Simulation summary

Pd4S (P-421c), (100) surface, 5.1 Å film by DFT-LDA => surface energy γ 1.37 J m-2